Computed values

gaseous Mo(PF3)4⁺, doublet, cation of: tetrakis(trifluorophosphine)molybdenum by ωB97X-D3(BJ) -> shortest Mo-P distance (center to ligand) 2.299 Å, longest Mo-P distance (center to ligand) 2.392 Å, smallest P-Mo-P angle 86 degrees, largest P-Mo-P angle 179 degrees